Calculated properties

| formula | space group | case | theory | remark | result |
|---|---|---|---|---|---|
| (001)-oriented polar orthorhombic Hf0.5Zr0.5O2 (space group Pca2_1) between short-circuited titanium-terminated TiN(111) electrodes | - | abrupt-interface monodomain model, ordered alloy 8 cation planes thick, TiN (rock salt) epitaxially strained to the film, P vs. cubic fluorite, added H coverage of 1/2 per outermost cation at the upper interface, P toward the upper interface | RPBE on r2SCAN+rVV10 geometries | not checked against measurements; the reference film became distorted at an interface | change in electron barrier height at the top interface relative to the stoichiometric interface 1.00 eV |
| the reaction CF2* → CF* + F* on Ir(100) | - | - | harmonic transition-state theory on r2SCAN+rVV10//rev-vdW-DF2 | the same calculation in rev-vdW-DF2 missed its lab check on barriers | log10(k1/s⁻¹), forward step, T = 200 °C 8.6; log10(k1/s⁻¹), forward step, T = 300 °C 9.4; log10(k1/s⁻¹), forward step, T = 400 °C 9.9; log10 of the backward rate constant in site⁻¹ s⁻¹ at 300 °C and unit coverages 2.1 |
| step Al(N(CH3)2)3* ⟶ Al(N(CH3)2)2* + N(CH3)2* over Al/Sc-terminated Al3Sc(111) bearing 7.9 × 10¹⁴ Br atoms cm⁻² | - | slab area 2.03 × 10⁻¹⁴ cm² per cell | harmonic transition-state theory on RPBE//rev-vdW-DF2 | the surface itself rearranges; the layer rearranges into a higher form than its reference, and a lower one may exist; only an estimate, as no saddle converged; may be too fast, as any rise to the separated fragments isn't counted | log10 of the unblocked reaction probability per gas-surface encounter at 300 °C (no blocking by the layer) -34.9 |
| amorphous Ga-Zn mixed oxide with a molar Ga-to-Zn ratio of 2:1 | - | Ga atom (bonded to 4 O; to 5 O without the defect; 3.10 Å from the defect) at interstitial H (charge +1; as a hydroxyl; nearest metals Ga at 2.4 Å, Zn at 2.5 Å, Zn at 2.6 Å, Ga at 2.7 Å and Ga at 3.0 Å) | LAK on r2SCAN geometries | such values missed their lab check; a learned potential made the glass; includes a lasting rearrangement of the glass | ⁷¹Ga quadrupolar coupling constant C_Q -11.8 MHz |
| α-cristobalite SiO2(101) with a single-silanol density of 4.9 nm⁻² | - | reaction O-H* + InMe2(dmp) → O-InMe(dmp)* + CH4 (first ligand exchange; dmp = 3-dimethylaminopropyl), simulation box cross-sectional area: 1.63 nm2 | HSE06-D3(BJ)//r2SCAN+rVV10 with a ωB97M-V cluster correction | not checked against measurements; includes a rearrangement after desorption | energy cost of releasing the product molecule from the surface into the gas phase -0.29 eV |
| O in-diffusion at the Mo/Si-terminated tetragonal MoSi2(110) surface | - | weakest-bound atom of a 9.3 atoms/nm² O adlayer (5 per supercell), from its preferred adsorption site to its preferred subsurface site in the top 2.15 Å, others still adsorbed | RPBE + harmonic transition-state theory on rescaled rev-vdW-DF2 geometries and vibrations | not checked against measurements; a whole plane shifted sideways, so it may depend on the slab's size; the highest saddle may be that of a move along the surface; the saddle leads to a state with a displaced host atom; the saddle leads to a state with another adatom moved | common logarithm of the first-order rate constant (s⁻¹) at 200 °C 2.8; common logarithm of the first-order rate constant (s⁻¹) at 300 °C 4.7; common logarithm of the first-order rate constant (s⁻¹) at 400 °C 6.0 |
| amorphous In-Ga-Zn-O (In:Ga:Zn = 1:1:4) | - | Ga atom (bonded to 4 O; 3.78 Å from the defect) at an O vacancy holding one H (charge +1; as H on metal; the missing O was bonded to 1 In and 2 Zn; nearest metals Zn at 1.7 Å, Zn at 1.7 Å, Zn at 2.8 Å, In at 3.0 Å and In at 3.3 Å) | LAK on r2SCAN geometries | such values missed their lab check; a learned potential made the glass; includes a lasting rearrangement of the glass | ⁷¹Ga quadrupolar coupling constant C_Q 16.8 MHz |
| Si at the Σ13 (510)[001] symmetric tilt grain boundary in fcc Cu | - | replacing Cu at the most compressed boundary site, coverage of one solute atom per 0.98 nm² | r²SCAN | this method missed its lab check | segregation energy ΔE_seg from a bulk Cu substitutional site (negative if bound) -0.29 eV |
| zincblende indium monophosphide | - | N(P)-V(P) pair, charge -1, C1 symmetry, local vibrational mode: the 3rd highest of 3 | PBEsol at r2SCAN's lattice | - | harmonic mode frequency ω (64-site supercell, Brillouin zone sampled at one point) 364 cm⁻¹ |
| amorphous AlOF | - | ligand transfer F* + GeCl4 → Cl* + GeFCl3, which hands Cl to a top Al atom (originally bonded to 4 F and 2 O), 1.39 nm² cell | HSE06-D3(BJ)//r2SCAN+rVV10 | r2SCAN+rVV10 missed its lab check on barriers; one site of one small amorphous model; the starting site has a lower form | activation energy from the adsorbed state 1.01 eV; ETS relative to the separated reactants 0.39 eV; transition-state energy relative to the adsorbed products 1.03 eV; Ea,overall (largest rise from any state to a later one, incl. desorption) 1.01 eV |
| adsorbed Pd3 cluster on fully H-capped 4H-SiC(0001) (one Si–H bond per top-layer Si) | - | most stable structure found, including reactions with the surface | PBEsol | the same calculation in r2SCAN+rVV10 missed its lab check; it reacts with the surface, and a lower structure may well be missing | island binding energy per atom with respect to well-separated adatoms (> 0 if bound) 0.60 eV; formation energy per atom relative to the bulk metal 0.80 eV; per-atom atomisation energy of the adsorbed cluster into gas-phase atoms, leaving the clean slab 3.64 eV |
| Os (osmium) | #194 | dissolved Ti | PBEsol on r2SCAN geometries | the same calculation in r2SCAN missed its lab check on differences between solutes | equilibrium activation enthalpy of vacancy-assisted diffusion, with its most stable site as the zero of energy 6.63 eV |
| amorphous In-Ga-Zn-O (In:Ga:Zn = 3:2:1) | - | O atom (neighbours Zn at 2.08 Å (which has 4 O), In at 2.15 Å (6 O), In at 2.18 Å (6 O), In at 2.23 Å (6 O); 2.7 Å from the defect) at an O vacancy (charge +2; the missing O was bonded to 1 Ga and 3 Zn; nearest metals Zn at 2.4 Å, Zn at 2.5 Å, Zn at 2.6 Å, Ga at 2.7 Å and In at 3.1 Å) | r²SCAN | such values missed their lab check; a learned potential made the glass | nuclear quadrupole coupling constant C_Q of ¹⁷O -2.18 MHz; ηQ 0.15 |
| wurtzite aluminium nitride | #186 | Be(Al)-Mg(Al) pair, lowest-energy structure taken separately for each charge | DD-r2SCAN | the pair may not be bound; not checked against measurements | relaxation volume in charge state -2 with the Fermi level at the valence band maximum 1.7 Å3; relaxation volume for q = -2, EF at the CBM -12.3 Å3; linear strain dependence of the formation energy under in-plane biaxial tension on (001), defect charge -2, Fermi level pinned at the valence band edge -270 meV/%; strain derivative of the defect formation energy for uniaxial stress along [100] (tensile strain positive), charge state -2, EF at the VBM, minimum over defect orientations -98 meV/%; strain coefficient of the formation energy (tension positive) for uniaxial loading along [100] with free lateral relaxation, most positive over orientations, charge -2, Fermi level at EV -93 meV/% |
| NbC (columbium carbide) | #225 | F trapped at a vacancy of Nb, 5 Nb and 7 C around the F atom, C of the host moved out of lattice position | r2SCAN+rVV10 on rescaled r2SCAN geometries | not checked against measurements | interstitial F–vacancy binding energy without zero-point correction (positive = attractive) 3.60 eV; zero-point-corrected vacancy binding energy E_bind of interstitial F (ZPE from r2SCAN, positive when binding is favorable) 3.61 eV |
| H-terminated Si0.5Ge0.5(100)-(2×1) (one H per dimer atom) | - | surface Si atom (bonded to Si and 2 Ge, and to Si of the adsorbate; level with the adsorbate-free surface's top heavy atom) beside the adsorbed product of the step Si-H* + SiH(NMe2)3 → Si-SiH(NMe2)2* + HNMe2, 0.82 nm⁻² coverage | r2SCAN on r2SCAN+rVV10 geometries | one random arrangement of the alloy; the product may have lower forms | ground-state q_Bader(Si) 0.06 e; Bader charge of Si with the core hole (hole charge included) -1.06 e |
| V_N near the Al2O3/Al0.25Ga0.75N(0001) interface | - | 3.5 Å inside Al0.25Ga0.75N from its N-polar (000-1) interface with Al2O3 (interface 2), bonded to 4 Ga | HISS | one site in one model; the same calculation in HSE06 missed its lab check | +1/-1 CTL relative to the Al0.25Ga0.75N VBM 3.88 eV |
| C on Si's site with added H near the interface of Si4O5N2 on Si(001) | - | 3.5 Å into the Si from interface 1 | HSE06 | one site in one model | M_tot (spin) for charge state -1 0.00 μ_B |
| HfZrO4 | Pc | Sr on Hf's site next to interstitial H, an ordered alloy, in its lowest form at each charge | HSE06 | not checked against measurements | E_f(strained) − E_f(unstrained) for q = -3 at EF = E_VBM, hydrostatic ΔV/V0 = -1.5% 357 meV; E_f(strained) − E_f(unstrained) for q = -3 at EF = E_VBM, hydrostatic ΔV/V0 = +1.5% -334 meV; formation energy at -2% (001) biaxial strain relative to the unstrained crystal, charge state -3, Fermi level at the valence band maximum 378 meV; formation energy at +2% (001) biaxial strain relative to the unstrained crystal, charge state -3, Fermi level at the valence band maximum -384 meV; formation energy relative to the unstrained crystal at -1% strain under [100] uniaxial stress, charge -3, Fermi energy at the valence band edge 7 meV; formation energy relative to the unstrained crystal at +1% strain under [100] uniaxial stress, charge -3, Fermi energy at the valence band edge -14 meV |
| gaseous PH(NEt2)2 | - | name: bis(diethylamino)phosphine | G0W0@ωB97X-D3(BJ)//ωB97X-D3(BJ) | not checked against measurements | binding energy of occupied level 19, counted from the highest, with levels of like energy grouped 20.4 eV; binding energy of occupied level 20, counted from the highest, with levels of like energy grouped 20.9 eV; binding energy of occupied level 21, counted from the highest, with levels of like energy grouped 23.0 eV; binding energy of occupied level 22, counted from the highest, with levels of like energy grouped 23.4 eV; binding energy of occupied level 23, counted from the highest, with levels of like energy grouped 24.3 eV; binding energy of occupied level 24, counted from the highest, with levels of like energy grouped 27.8 eV |
| AlH(CH3)2* → Al(CH3)2* + H* on RuAl(100), Al-terminated, 11.2 CO nm⁻² precoverage | - | slab area 1.07 × 10⁻¹⁴ cm² per cell | r2SCAN+rVV10//rev-vdW-DF2 | this method puts whole depositions too far uphill; an adsorbed state may be short-lived; the layer rearranges into a higher form than its reference, and a lower one may exist | reaction energy with each species adsorbed separately -0.01 eV |
| h-boron nitride | #194 | Al(B)-Al(B) pair, at the measured lattice, charge +1, spin 1/2, about C2 symmetry, nucleus: Al with 4 N at 1.75 to 2.02 Å, part of the defect, 1.8 Å from the atom with the most spin, mean of 2 alike | DD-PBE0 on HSE06 geometries | - | quadrupole coupling constant CQ(²⁷Al) -12.8 MHz; Voronoi spin population of the atom 0.001 electrons |
| monoclinic HfO2 | P21/c | Pb on Hf's site, charge +1, spin 1/2, about C1 symmetry, nucleus: O with 3 Hf at 2.04 to 2.16 Å, 2.72 Å from the atom with the most spin | HSE06 | - | isotropic part of the ¹⁷O hyperfine tensor -12.4 MHz; ¹⁷O anisotropic HFCC A_aniso (A∥ = A_iso + 2A_aniso) -12.6 MHz; CQ(¹⁷O) -1.52 MHz; quadrupolar asymmetry parameter ηQ 0.64; Voronoi spin population of the atom 0.073 electrons; local s-channel spin population (PAW-sphere projection) 0.002 electrons |
| reaction SiCl4* → SiCl3* + Cl* on Ni-terminated δ-Ni2Si(100) (b < a < c) with 22.9 Ni per nm² preadsorbed | - | slab area 1.05 × 10⁻¹⁴ cm² per cell | RPBE//rev-vdW-DF2 | the saddle is mainly another motion than the bond's breaking; the clean surface's value is doubtful; further bonds break past the saddle | change in apparent activation energy relative to the clean surface, both measured from the gas phase -0.19 eV |
| amorphous HfOF2 | - | reaction Hf(acac)3* + F* + Sn(acac)2(g) → Hf(acac)4* + SnF(acac)(g) at a top Hf atom (originally bonded to 6 F), 1.39 nm² cell | RPBE//r2SCAN+rVV10 | not checked against measurements; a state may be metastable; crowded by its periodic images; one site of one small amorphous model | ligand-uptake reaction energy 1.95 eV |
| product complex (PC) for the ligand exchange PtCl2(CO)2(g) + Al(C2H5)3(g) → Pt(C2H5)Cl(CO)2(g) + Al(C2H5)2Cl(g) | - | S = 0 | PW6B95-D3(BJ)//ωB97X-D3(BJ) | not checked against measurements; a run didn't converge | enthalpy relative to the separated reactants at 298 K -201.6 kJ mol⁻¹ |
| reaction [Cr(NH2OH)(H2O)5]³⁺ + NH2OH ⇌ [Cr(NH2OH)2(H2O)4]³⁺ + H2O in aqueous solution | - | ligand, in any protonation state: hydroxylamine | PBE0-D3(BJ)/SMD//B3LYP-D4 with 12 explicit outer waters | the same calculation in ωB97M-V/SMD missed its lab check; the method's mean absolute error on like measurements is 3.3 log units | log₁₀ K_bind (25 °C) 5.7 |
| gas-phase protolysis Co(acac)2 + (CH3)3CNH2 → Co((CH3)3CNH)(acac) + Hacac | - | Hacac: acetylacetone (enol), acac: acetylacetonate | collision-limit rate theory on ωB97M-V//ωB97X-D3(BJ) | this method missed its lab check on rates; no saddle was found, and the real rate may be far lower | common logarithm of an upper bound on the high-pressure-limit reaction probability per collision at 100 °C -19.8; common logarithm of an upper bound on the high-pressure-limit reaction probability per collision at 200 °C -15.4; common logarithm of an upper bound on the high-pressure-limit reaction probability per collision at 300 °C -12.5; common logarithm of an upper bound on the high-pressure-limit reaction probability per collision at 400 °C -10.5 |
| amorphous In-Zn mixed oxide with a molar In-to-Zn ratio of 2:1 | - | In atom (bonded to 5 O; 3.99 Å from the defect) at interstitial H (charge -1; as H on metal; nearest metals Zn at 1.6 Å, Zn at 2.2 Å, Zn at 2.7 Å, In at 2.8 Å and Zn at 3.0 Å) | HSE06 on r2SCAN geometries | such values missed their lab check, which had only other elements; a learned potential made the glass; usually not the lowest form at this charge; includes a lasting rearrangement of the glass | quadrupole coupling constant C_Q of ¹¹⁵In -89 MHz |
| interstitial O in amorphous In-Zn oxide (In:Zn = 1:2) | - | mean over sites | r2SCAN + transition-state theory | a learned potential made the glass; not checked against measurements; it may sooner change its charge at most sites; a lower hop is often missed | log10 of the O-O bond-switching rate per second to another O pair over the lowest barrier, charge 0, T = 100 °C -0.3; log10 of the O-O bond-switching rate per second to another O pair over the lowest barrier, charge 0, T = 250 °C 3.6; log10 of the O-O bond-switching rate per second to another O pair over the lowest barrier, charge 0, T = 400 °C 5.8 |
| the reaction H2O* → OH* + H* on Mo(110) precovered with 1.8 CH2CHCHCH2 per nm² | - | 1.12 nm² cell | harmonic transition-state theory on RPBE//rev-vdW-DF2 | the layer has a lower arrangement that the search missed | log10(k1/s⁻¹), forward step, T = 200 °C 8.5; log10(k1/s⁻¹), forward step, T = 300 °C 9.1; log10(k1/s⁻¹), forward step, T = 400 °C 9.6; log10 of the backward rate constant in site⁻¹ s⁻¹ at 300 °C and unit coverages -0.9 |
| P at the Si site with added H near the SiO2/Si(001) interface, interface structure 3 | - | 0.3 Å deep in Si, measured from interface 1 | HSE06 | one site in one model; the passivant doesn't stay bonded at the defect; not checked against measurements | binding energy Eb referenced to an isolated H atom, positive for a bound state, with the defect charge unchanged at 0 3.91 eV; binding energy referenced to a single H atom in vacuum (p-type limit with EF at the Si VBM, positive for exothermic binding) 2.83 eV; hydrogen binding energy referenced to the free atom for a Fermi level in the middle of the silicon band gap (positive when bound) 3.39 eV; H detachment energy to a free atom (electron chemical potential at the Si conduction band bottom, positive if bound) 3.91 eV |